Simulation summary

GGA-PBEsol predicts that InSb-IV (space group Cmcm) has a unit-cell parameter a of 5.976 Å, a lattice parameter b of 6.282 Å and a cell length c of 17.32 Å. MACE-MPA-0 (machine-learned potential) predicts that a Ce-on-Zr substitution in cubic zirconium carbide (1 in 16) has a ΔE_sub of 2.2 eV. r2SCAN+SOC predicts that Y3RhPd2Sn3(10-10) (space group P-62m, No. 189) (19.5 Å film) has an electron work function of 3.2 eV. r²SCAN gives SrMg5O6 (space group C2/m, No. 12) a mean atomic volume of 11 Å3/atom. MACE-MPA-0 (machine-learned potential) predicts that CaZrAsPO8 (space group Cm) has a modulus of rigidity (Hill average) of 37.27 GPa, a VRH Young's modulus of 92.32 GPa, a frequency of the highest optical mode at Γ in the computed cell of 1101 cm⁻¹, a formation energy referenced to the C2/m phases of CaZrP2O8 and CaZrAs2O8 of 3.909 meV atom⁻¹, a νH of 0.238 and a longitudinal wave velocity of the polycrystalline aggregate of 5.560 km/s. rev-vdW-DF2 predicts that a 2D slab of Zr2TaTe6 (space group C2/m, No. 12) (1 layer) has an electron work function of 4.8 eV. r²SCAN predicts that ZrRhZnIn(110) (space group F-43m, No. 216) (6.9 Å film) has a near-Fermi-level density of states (DOS, window half-width ≈ 0.2 eV) of 0.675 states/eV per atom. HISS predicts that a Nb-on-Zr substitution (site 1 of 4) in Zr5Te6 (space group P-3m1, No. 164) (1 in 15) has a near-Fermi-level density of states (DOS, window half-width ≈ 0.4 eV) of 0.411 states/eV per atom.